Calculated properties

* K2 O6 Pb1 U1 [Fm-3m]: r²SCAN shifted to the HSE06 gap+SOC long-wavelength refractive index 2.17, electronic part of the relative permittivity (εel) 4.70, index of refraction at 589 nm 2.30, direct-transition absorption onset at α = 1 × 10⁴ cm⁻¹ 2.86 eV, computed onset energy in excess of the band gap Eg 0.14 eV, direct-transition absorption onset at α = 10 × 10⁴ cm⁻¹ 3.19 eV